Computed values

Crystal; Space group; Case; Functional; Remark; net magnetization [Bohr magnetons per atom]
Sn₂MnTe₄; C2/m, monoclinic; (110) face, thickness t = 11.7 Å; HSE06; -; 0.56
Fe5Ga3; Cmmm; -; BEEF-vdW; -; 1.27
Ni₈ZnSi₂; Immm, orthorhombic; (001) face, thickness t = 5.3 Å; r2SCAN; -; 0.25
NiPt; -; slab model of the (001) surface, ~8 Å thick; r2SCAN; -; 0.66
Ni₃Cu; R-3m, rhombohedral; (11-20) face, thickness t = 3.7 Å; PBEsol+SOC; -; 0.52
RhMn₃Te₈; R-3m, rhombohedral; free-standing 2D crystal, number of layers: 2; rVV10; -; 0.70
La₄N₂O; -; slab model of the (11-20) surface, thickness ≈ 9 Å, indices referred to the ordered cell, Gd substituted for the outermost La; r2SCAN; doubtful: the cell isn't fully relaxed; 1.64
MnCoGe; P6₃/mmc, hexagonal; (10-10) face, thickness t = 13.9 Å; PBEsol; -; 1.04
CoAu₅InSn; Pm, monoclinic; -; HISS; -; 0.25
Zr₃VSe₈; R-3m, rhombohedral; free-standing 2D crystal, 1L; r2SCAN+D3(BJ); -; 0.10
Cs₂NiPdC₄N₄Br₂; I4/mmm, tetragonal; -; LAK; -; 0.14
LiVSi₂O₆ pyroxene; -; (001) face, thickness t = 7.4 Å; HSE06; -; 0.20
Fe5Zn; Cmmm; (010) surface, 11.8 Å film; r2SCAN; -; 2.18
UPTe; I4/mmm, tetragonal; (100) face, thickness t = 4.0 Å; r2SCAN; -; 0.83
CoFe; Pm-3m; (110) surface, 9.9 Å film; r2SCAN; -; 2.35
LiTl2TiCl6; R-3; -; LDA; -; 0.10